PBEsol run on La6CSb2 in Fm-3m, (1 1 1) surface plane, 17.3 Å thick finished: surface energy = 0.71 J/m²
PBEsol run on Sr4HgPb2 in R-3m, (10-11) surface, 9.6 Å film finished: surface energy = 0.74 J/m²
r2SCAN+SOC run on MgGa in P-6m2, (11-20) surface plane, 7.9 Å thick finished: surface energy = 0.66 J/m²
MACE-MPA-0 (machine-learned potential) run on UCo in I213, (1 1 0) surface plane, 8.8 Å thick finished: surface energy = 2.13 J/m²
LDA run on NaLaSe2 in R-3m, (10-10) surface plane, 12.5 Å thick (remark: doubtful: it includes the strain energy of another functional's geometry) finished: surface energy = 0.89 J/m²
r²SCAN run on CuNbO3 in P-1, (0 1 0) surface plane, 18.0 Å thick finished: surface energy = 0.75 J/m²
GAM run on Nb5IrRh4 in P4/mmm, (110) surface, 8.0 Å film (remark: doubtful: it includes the strain energy of another functional's geometry) finished: surface energy = 2.77 J/m²
LDA run on K2CdCl4 in C2/m, (1 0 0) surface plane, 11.5 Å thick (remark: doubtful: it includes the strain energy of another functional's geometry) finished: surface energy = 0.22 J/m²